- polar orthorhombic (space group No. 29) Hf0.5Zr0.5O2 with Si on 6.25% of cation sites and uncompensated V_O on 3.12% of the O sublattice, zero stress, single Hf15Zr15Si2O62 SQS, single domain, axis 1 ∥ long axis, axis 3 ∥ P (fluorite reference): HSE06 (remark: not checked against measurements; the polar phase is strongly distorted; uncertain, as one strain is very soft; functionals disagree widely) piezoelectric constant d33 -17.1 pm/V
- amorphous Si3N4 surface with 4.3 NH2 nm⁻² and 4.3 NH nm⁻², tetrakis(dimethylamido)hafnium adsorbed on a full inhibitor layer of trichloro(propyl)silane (bound by Si(nPr)Cl3 + H* → SiC3H7Cl2* + HCl; 2.6 per nm²), simulation cell cross-section 1.16 nm²: transition-state theory on HSE06-D3(BJ)//r2SCAN+rVV10 (remark: not checked against measurements; one patch of a glass that a learned potential made; the slab has a lower form; with estimated vibrations) Arrhenius activation energy of molecular desorption (250 °C) 0.71 eV, log10 of the rate constant of molecular desorption in s⁻¹ (150 °C) 10.6, log10 of the rate constant of molecular desorption in s⁻¹ (250 °C) 12.2
- amorphous In-Ga-Zn oxide (In:Ga:Zn = 2:1:1), Ga atom (bonded to 5 O at 1.89 to 1.96 Å), defect-free, quenched sample 2: r2SCAN with semicore states (remark: such values missed their lab check; a learned potential made the glass) quadrupole coupling C_Q of ⁷¹Ga 13.6 MHz
- rutile TiO2 with 1 N for O and 1 interstitial H in 16 formula units, lowest arrangement found, stress-free, space group Cm, the ideal rutile cell's axes a ≤ b: LDA (remark: the same calculation in r2SCAN+rVV10 missed its lab check; the rutile cell can't hold a distortion that may lower it; undoped rutile TiO2 comes out much too soft) soft-mode frequency along a 137 cm-1, soft-mode frequency along b 125 cm-1, soft-mode frequency along c 128 cm-1, soft-mode share of the ionic permittivity along a 0.20, soft-mode share of the ionic permittivity along b 0.26, soft-mode share of the ionic permittivity along c 0.35
- amorphous Si:H at 10 at.% H concentration (cell composition H12Si108), reaction Si-Si + HF → Si-F + H-Si of one molecule with one Si-Si bond, at one 2.37 Å bond picked as typical, with the attacked Si bonded to 4 Si, and the leaving Si to 4 Si at angles of 90°, 96° and 116° to the bond, before the molecule comes: r2SCAN+rVV10 (remark: a learned potential made the glass) Bader charge of the attacked Si 0.00 e, Bader charge of the leaving Si 0.03 e
- gas-phase reaction Mo(cyclo[CH2CHCHCHCHCHCH])(CO)2 + cyclo[NHSiH2NHSiH2] → MoH(cyclo[CH2CHCHCHCHCHCH])(cyclo[NSiH2NHSiH2])(CO)2, second reactant: a molecular model of a silazane ring of two Si; surface modeled: silicon nitride: ωB97X-D3(BJ) (remark: a structure keeps a stray imaginary mode) activation entropy at 298 K and 1 bar (from separated reactants, singlet path) -172.5 J/(mol K), zero-point contribution to the activation enthalpy (from separated reactants, singlet path) -8.3 kJ/mol
- GaAs (gallium(III) arsenide) in No. 216, As vacancy at the As-core 90° Shockley partial, Burgers vector 1/6⟨112⟩, line along ⟨110⟩, glide plane (111), core structure: glide set, with the double-period reconstruction, one defect per 16.0 Å of line: dielectric-dependent r2SCAN hybrid on r2SCAN geometries (remark: the same calculation in r2SCAN missed its lab check in Si; includes the potential of a charged line, which depends on the cell; a neighbour fills the vacancy at the core or in the bulk) binding energy to the dislocation (positive if they attract, Fermi level at mid-gap, charge -1 at the core and +1 in the bulk) 2.44 eV
- amorphous InGaZnO4 generated with a cooling rate of 3 K/ps, O atom (bonded to 2 In and 2 Ga; 2.98 Å from the defect) at interstitial H (charge +1; as a hydroxyl; nearest metals Ga at 2.5 Å, Ga at 2.5 Å, In at 2.7 Å, In at 2.7 Å and In at 3.0 Å): r2SCAN (remark: not checked against measurements; a learned potential made the glass; without the cell's charged background, about 0.2 eV higher per unit of positive charge; with the core hole its sign may differ) initial-state O 1s binding-energy shift (relative to its element's mean in the defect-free film) 0.38 eV, initial-state O 1s binding-energy shift (relative to the same atom without the defect) 0.15 eV
- tetragonal (P42/nmc) ZrO2:Pb with Pb at a cation-site fraction of 3.12% and compensating V_O at an O-site fraction of 1.56%, zero external stress, random alloy modelled by one Zr31PbO63 SQS: LDA (remark: the same calculation in r2SCAN+rVV10 missed its lab check; functionals disagree widely) mean static permittivity (at fixed strain) 41.7, lowest principal static permittivity (at fixed strain) 21.5, middle principal static permittivity (at fixed strain) 50.9, highest principal static permittivity (at fixed strain) 52.6
- gaseous CH3C(NH)NH2, partial pressure 10 Pa in 100 Pa of N2: unimolecular rate theory on ωB97M-V//PBE0-D3(BJ) (remark: this method missed its lab check on main-group rates; faster routes may be missing) log10 of the total one-step unimolecular decomposition rate in s⁻¹ (100 °C) -24.3, log10 of the total one-step unimolecular decomposition rate in s⁻¹ (200 °C) -16.4, log10 of the total one-step unimolecular decomposition rate in s⁻¹ (300 °C) -11.2, log10 of the total one-step unimolecular decomposition rate in s⁻¹ (400 °C) -7.6, temperature at which the total one-step unimolecular decomposition rate reaches 0.01 s⁻¹ 645 °C
- oxygen vacancy complexed with fluorine in the vicinity of the interface of amorphous Al2O3 with bixbyite-type In2O3(001), 1.9 Å deep in a-Al2O3, measured from interface 1: HSE06 (remark: one site in one model) net spin moment (charge state +1) 0.00 μB, length of the F atom's shortest bond, to Al (charge state +1) 1.77 Å, intrinsic atomic orbital (IAO) charge of the F atom (charge state +1) -0.50 e
- second intermediate in the aqueous oxidation of the Ga-As bond of Ga(OH)2(H2O)-AsH2 (a cluster model of GaAs) by HO2⁻, 3 further explicit waters, etchant at 1 mol/L, multistep oxidation; at this point: with the bond whole and a new group other than water on the metal after the oxidant has split: B3LYP-D4/C-PCM Ga-As distance (bond to the leaving group) 2.526 Å
- amorphous indium gallium zinc oxide with an atomic ratio of In:Ga:Zn = 2:2:1, O atom (bonded to 3 Ga; 3.49 Å from the defect) at interstitial H (charge -1; as H on metal; nearest metals In at 1.8 Å, In at 2.0 Å, Ga at 2.8 Å, In at 3.1 Å and Zn at 3.2 Å): HSE06 on r2SCAN geometries (remark: such values missed their lab check; a learned potential made the glass; usually not the lowest form at this charge) quadrupole coupling C_Q of ¹⁷O 6.16 MHz
- aqueous species MoO3(C2H3NO2)²⁻, distorted trigonal bipyramidal, singlet, ligand bound by 1 O on N and 1 carbonyl O; ligand, in any protonation state: acetohydroxamate: B3LYP-D4/C-PCM with no outer waters highest harmonic wavenumber 3148 cm-1
- Y in P63/mmc, extrinsic stacking fault on (0001): r2SCAN (remark: rough) expansion normal to the fault 0.18 Å
- gas-phase reaction InMe2(OiPr) + H2O → InMe2(OH) + iPrOH: PBE0-D3(BJ) (remark: not checked against measurements) reaction enthalpy at 298 K 2.0 kJ/mol, reaction entropy at 298 K and 1 bar 25 J/(mol K)
- amorphous indium gallium zinc oxide with an atomic ratio of In:Ga:Zn = 1:2:1, Ga atom (neighbours O at 1.82, 1.84, 1.86 and 1.89 Å; nearest metal Ga at 3.07 Å; 4.44 Å from the defect) at an O vacancy (charge +1; the missing O was bonded to 1 In and 2 Ga; nearest metals Ga at 1.7 Å, In at 1.8 Å, Ga at 2.8 Å, Zn at 3.3 Å and Ga at 3.4 Å): r2SCAN (remark: not checked against measurements; a learned potential made the glass; this method's Ga and In couplings were 30 to 70% too small in two measured radicals; the isotropic part lacks core polarization; this form is never the stable one in HSE06) isotropic ⁶⁹Ga hyperfine coupling 40.0 MHz, principal ⁶⁹Ga hyperfine value (smallest in size) 38.2 MHz, principal ⁶⁹Ga hyperfine value (middle in size) 38.7 MHz, principal ⁶⁹Ga hyperfine value (largest in size) 43.1 MHz
- HfAu3 in Pmmn, r2SCAN structure, axes a < c < b: r2SCAN mean Fermi velocity 6.52 ×10⁵ m/s
- TiN (100), bare, (2,4-dimethylpentadienyl)(ethylcyclopentadienyl)ruthenium adsorbed on a full inhibitor layer of 3-hexyne (bound by hexyne → C6H9* + ½ H2; 2.8 per nm²), simulation cell cross-section 1.78 nm²: optB88-vdW//r2SCAN+rVV10 (remark: not checked against measurements) molecular adsorption energy (negative if bound) -1.05 eV
- TiAl3 (titanium trialuminide) in No. 139, vacancy-mediated sodium diffusion, substitutional on the Al site, paired with V_Al: optB86b-vdW on r2SCAN geometries (remark: not checked against measurements; the host rearranges differently round the pair and the lone vacancy) solute-vacancy binding energy (positive if they attract) 0.10 eV
- HF-mediated Si–O bond cleavage of Si(OH)3-OH in water, extra explicit waters: 2, etchant: 1 M, mechanism: associative, path: alternative to the lowest found: ωB97M-V/C-PCM//B3LYP-D4 (remark: this method missed its lab check) Gibbs energy barrier at 25 °C (largest rise from the reactants or any minimum reached first) 76.4 kJ/mol
- the reactant complex of the gas-phase ligand exchange PtF6 + AlH(CH3)2 → PtHF5 + Al(CH3)2F, triplet: ωB97X-D3(BJ) Pt-F distance (bond that the reaction breaks) 2.08 Å, Pt-F Mayer bond order (bond that the reaction breaks) 0.31, Al-H distance (bond that the reaction breaks) 1.60 Å, Al-H Mayer bond order (bond that the reaction breaks) 0.83, Pt-H distance (bond that the reaction forms) 4.10 Å, Pt-H Mayer bond order (bond that the reaction forms) 0.00
- H-terminated Si(100)-(2×1) (one H per dimer atom), band of the Si-Cl stretch of Cl bonded to Si (mixed with the Si-Si stretch of Si bonded to three Cl and Si; one mode per cell) at the reacting site after the step Si-H* + SiCl4 → Si-SiCl3* + HCl, supercell cross-section 1.2 nm²: PBEsol (remark: not checked against measurements; the product may have lower forms) infrared intensity (per cell, field normal to the surface) 29 km/mol
- rutile TiO2 supercell (8 formula units) with 1 In substituting for Ti and 1 Cl for O, most stable configuration found, cell and ions fully relaxed, Cm symmetry: r2SCAN+rVV10 (remark: not checked against measurements) effective coordination number of In 6, largest displacement of In from its ideal site 0.04 Å, largest displacement of O from its ideal site 0.23 Å, largest displacement of Cl from its ideal site 0.08 Å